Calculated properties

- calcium scandium palladium arsenide (CaScPd2As2) (space group No. 194): DFT (r2SCAN) Fermi-level DOS projected onto Ca 3d orbitals (per eV per Ca atom) 0.14, Fermi-level DOS projected onto Sc 3d orbitals (per eV per Sc atom) 0.29, Fermi-level DOS projected onto Pd 4d orbitals (per eV per Pd atom) 0.25, Fermi-level DOS projected onto As 4s orbitals (per eV per As atom) 0.014, Fermi-level DOS projected onto As 4p orbitals (per eV per As atom) 0.37